tetragonal CrAl₄ [#87] / LDA / density of states within about 0.2 eV of the Fermi level: 0.529 states/eV per atom / spin polarisation near the Fermi level: -8.80 % / largest spin moment on one atom: 0.286 μB
rhombohedral ScCo₂Ga₄ [#166] / rVV10 / density of states within about 0.2 eV of the Fermi level: 0.594 states/eV per atom